First-principles data

compound  case  method  remark  result
amorphous In-Zn oxide (In:Zn = 1:2)  O atom (bonded to 1 In and 3 Zn; 3.95 Å from the defect) at interstitial H (charge +1; as a hydroxyl; nearest metals Zn at 2.5 Å, In at 2.6 Å, Zn at 2.6 Å, Zn at 2.6 Å and In at 3.0 Å)  LAK on r2SCAN geometries  such values missed their lab check; a learned potential made the glass; includes a lasting rearrangement of the glass  ¹⁷O quadrupolar coupling constant C_Q 2.52 MHz
amorphous phase of In-Ga-Zn-O with 2:1:3 cation stoichiometry  O atom (bonded to 1 In, 1 Ga and 2 Zn; 3.06 Å from the defect) at an O vacancy holding one H (charge -1; as H on metal; the missing O was bonded to 2 In and 2 Zn; nearest metals In at 1.4 Å, In at 2.3 Å, Zn at 2.4 Å, Zn at 3.1 Å and Zn at 3.1 Å)  HSE06 on r2SCAN geometries  such values missed their lab check; a learned potential made the glass; it may ionize in a larger cell; metals trap two of the electrons, and in HSE06 such forms are almost never as stable as charge +1  ¹⁷O quadrupolar coupling constant C_Q 2.20 MHz
amorphous form of InGaZnO4  O atom (bonded to 1 In and 2 Ga; 2.81 Å from the defect) at an O vacancy with one H 2.6 Å away (charge -1; as H on metal; the missing O was bonded to 1 In, 1 Ga and 1 Zn; the metals nearest to the vacant site are In at 1.5 Å, Ga at 1.6 Å, Ga at 2.6 Å, Ga at 3.5 Å and Ga at 3.6 Å)  r²SCAN  such values missed their lab check; a learned potential made the glass; the structure isn't a minimum in HSE06; metals trap two of the electrons, and in HSE06 such forms are almost never as stable as charge +1  ¹⁷O quadrupolar coupling constant C_Q 3.35 MHz; EFG asymmetry parameter η 0.88
amorphous phase of In-Ga-Zn-O with 3:2:1 cation stoichiometry  O atom (bonded to 2 In and 2 Ga; 3.41 Å from the defect) at an O vacancy holding one H (charge -1; as H on metal; the missing O was bonded to 1 In, 1 Ga and 1 Zn; nearest metals In at 1.9 Å, Ga at 2.0 Å, Zn at 2.4 Å, In at 2.5 Å and Ga at 3.0 Å)  HSE06 on r2SCAN geometries  such values missed their lab check; a learned potential made the glass; it may ionize in a larger cell; metals trap two of the electrons, and in HSE06 such forms are almost never as stable as charge +1; includes a lasting rearrangement of the glass  ¹⁷O quadrupolar coupling constant C_Q -3.62 MHz
amorphous Ga-Zn-O with Ga:Zn = 2:1  O atom (bonded to 2 Ga and 1 Zn; 2.76 Å from the defect) (the higher in coupling of 2 such) at an O vacancy holding one H (charge -1; as H on metal; the missing O was bonded to 2 Ga and 1 Zn; nearest metals Zn at 1.8 Å, Ga at 1.8 Å, Ga at 2.4 Å, Ga at 3.0 Å and Ga at 3.2 Å)  LAK on r2SCAN geometries  such values missed their lab check; a learned potential made the glass; it may ionize in a larger cell; metals trap two of the electrons  ¹⁷O quadrupolar coupling constant C_Q 4.95 MHz
amorphous In-Zn-O with In:Zn = 1:5  O atom (bonded to 1 In and 3 Zn; 2.86 Å from the defect) at interstitial H (charge -1; as a hydroxyl; nearest metals Zn at 2.3 Å, Zn at 2.3 Å, Zn at 2.5 Å, Zn at 2.5 Å and In at 2.6 Å)  HSE06 on r2SCAN geometries  such values missed their lab check; a learned potential made the glass; it may ionize in a larger cell; metals trap two of the electrons, and in HSE06 such forms are almost never as stable as charge +1  ¹⁷O quadrupolar coupling constant C_Q 2.70 MHz
amorphous phase of In-Ga-Zn-O with 5:1:6 cation stoichiometry  O atom (bonded to 2 In and 2 Zn; to 2 In and 1 Zn without the defect; 2.79 Å from the defect) at an O vacancy (charge 0; the missing O was bonded to 2 In and 2 Zn; nearest metals In at 1.7 Å, Zn at 1.7 Å, In at 2.4 Å, Zn at 2.7 Å and Zn at 3.1 Å)  r²SCAN  such values missed their lab check; a learned potential made the glass  ¹⁷O quadrupolar coupling constant C_Q 4.31 MHz; EFG asymmetry parameter η 0.29
amorphous Ga-Zn-O with Ga:Zn = 1:1  O atom (bonded to 2 Ga and 1 Zn; 3.27 Å from the defect) at an O vacancy (charge 0; the missing O was bonded to 1 Ga and 2 Zn; nearest metals Ga at 1.4 Å, Zn at 1.5 Å, Zn at 1.8 Å, Ga at 3.3 Å and Ga at 3.4 Å)  HSE06 on r2SCAN geometries  such values missed their lab check; a learned potential made the glass  ¹⁷O quadrupolar coupling constant C_Q 5.06 MHz
amorphous In-Zn-O with In:Zn = 5:1  O atom (neighbours In at 2.12 Å (which has 5 O), In at 2.19 Å (4 O), In at 2.33 Å (5 O), Zn at 2.37 Å (4 O); 2.43 Å from the defect) at an O vacancy (charge +2; the missing O was bonded to 3 In; nearest metals In at 2.3 Å, In at 2.5 Å, In at 2.8 Å, In at 3.2 Å and In at 3.2 Å)  r²SCAN  such values missed their lab check; a learned potential made the glass  ¹⁷O quadrupolar coupling constant C_Q 2.88 MHz; EFG asymmetry parameter η 0.68
amorphous phase of In-Ga-Zn-O with 1:4:1 cation stoichiometry  O atom (bonded to 2 In and 2 Ga; 3.73 Å from the defect) at interstitial H (charge -1; as H on metal; nearest metals Ga at 1.7 Å, Ga at 1.8 Å, Ga at 2.6 Å, Zn at 2.7 Å and In at 3.1 Å)  r²SCAN  such values missed their lab check; a learned potential made the glass; usually not the lowest form at this charge  ¹⁷O quadrupolar coupling constant C_Q -2.81 MHz; EFG asymmetry parameter η 0.76
amorphous In-Ga-O with In:Ga = 3:1  O atom (bonded to 3 In; 1.97 Å from the defect) at interstitial H (charge +1; as a hydroxyl; nearest metals In at 2.5 Å, In at 2.7 Å, In at 2.9 Å, In at 3.2 Å and In at 3.3 Å)  HSE06 on r2SCAN geometries  such values missed their lab check; a learned potential made the glass  ¹⁷O quadrupolar coupling constant C_Q 4.86 MHz
amorphous form of Ga2O3  O atom (bonded to 3 Ga at 1.84 to 2.04 Å) (the lower in coupling of 2 such), melt-quench model no. 7, without defects  r²SCAN  such values missed their lab check; a learned potential made the glass  ¹⁷O quadrupolar coupling constant C_Q 4.68 MHz; EFG asymmetry parameter η 0.57
amorphous In-Zn oxide (In:Zn = 1:1)  O atom (bonded to 1 In and 3 Zn; 2.86 Å from the defect) at an O vacancy (charge +2; the missing O was bonded to 4 In; nearest metals In at 2.6 Å, In at 2.7 Å, In at 2.7 Å, In at 2.8 Å and Zn at 3.4 Å)  HSE06 on r2SCAN geometries  such values missed their lab check; a learned potential made the glass; includes a lasting rearrangement of the glass  ¹⁷O quadrupolar coupling constant C_Q -4.30 MHz
amorphous phase of In-Ga-Zn-O with 2:1:2 cation stoichiometry  O atom (bonded to 2 In and 2 Zn at 1.94 to 2.24 Å), melt-quench model no. 7, without defects  r²SCAN  such values missed their lab check; a learned potential made the glass  ¹⁷O quadrupolar coupling constant C_Q 2.17 MHz; EFG asymmetry parameter η 0.26
amorphous phase of In-Ga-Zn-O with 4:1:1 cation stoichiometry  O atom (bonded to 2 In, 1 Ga and 1 Zn; 2.92 Å from the defect) at interstitial H (charge -1; as H on metal; nearest metals Ga at 1.6 Å, In at 2.8 Å, In at 3.1 Å, In at 3.3 Å and Ga at 3.3 Å)  r²SCAN  such values missed their lab check; a learned potential made the glass; usually not the lowest form at this charge  ¹⁷O quadrupolar coupling constant C_Q 3.31 MHz; EFG asymmetry parameter η 0.74
amorphous phase of In-Ga-Zn-O with 5:1:3 cation stoichiometry  O atom (bonded to 3 In and 1 Zn; 3.12 Å from the defect) at interstitial H (charge -1; as a hydroxyl; nearest metals Zn at 2.3 Å, In at 2.6 Å, Ga at 2.8 Å, In at 2.9 Å and Zn at 3.0 Å)  LAK on r2SCAN geometries  such values missed their lab check; a learned potential made the glass; it may ionize in a larger cell; metals trap two of the electrons, and in HSE06 such forms are almost never as stable as charge +1  ¹⁷O quadrupolar coupling constant C_Q -1.91 MHz